According to r2SCAN, tetragonal ScMg2Rh4In (space group P4/mmm, No. 123) has a mean Bader atomic volume of scandium of 9.8 Å^3, a mean Bader atomic volume of magnesium of 5.2 Å^3, a mean Bader atomic volume of rhodium of 22.1 Å^3 and a mean Bader atomic volume of indium of 15.8 Å^3.

At the r2SCAN level, tetragonal Rb2HgF4 (space group I4/mmm, No. 139) shows a mean Bader atomic volume of rubidium of 27.1 Å^3, a mean Bader atomic volume of mercury of 17.2 Å^3 and a mean Bader atomic volume of fluorine of 17.1 Å^3.

At the r2SCAN level, hexagonal CaZnOSe (space group P63mc, No. 186) shows a mean Bader atomic volume of calcium of 13.3 Å^3, a mean Bader atomic volume of zinc of 13.2 Å^3, a mean Bader atomic volume of oxygen of 17.8 Å^3 and a mean Bader atomic volume of selenium of 30.5 Å^3.

At the r2SCAN level, Rb3K2ReO6 (space group C2/m) shows a mean Bader atomic volume of rubidium of 24.8 Å^3, a mean Bader atomic volume of potassium of 18.6 Å^3, a mean Bader atomic volume of rhenium of 8.9 Å^3 and a mean Bader atomic volume of oxygen of 15.3 Å^3.